First-principles data

CaCrCoC2 (I-4m2) (spins 120° spiral) was studied in r²SCAN (remark: doubtful), where its largest local spin magnetic moment μ_spin equals 1.174 μ_B and its relative energy (ferromagnetic start = 0) equals 13.79 meV per Cr atom.
SnZnSe2 (P3m1, #156) was studied in rev-vdW-DF2 (remark: doubtful: the gap is so narrow that the bands may be inverted), where its reciprocal of the direction-averaged inverse hole effective mass equals 0.130 m_0.
hexagonal MgB2 was studied in r²SCAN, where its heat of formation equals -0.19 eV/atom. In experiments on it, the formation enthalpy is -13.3 kcal/mol (298 K).
Within r²SCAN, Ga6AlBN4As4 (P1, #1) (biaxial ε∥ = -1.5%, (001) plane) is found to have a longest Al–neighbour distance in the first coordination sphere of 1.851 Å and an out-of-plane strain ε⊥ for the (001) orientation of 1.015 %.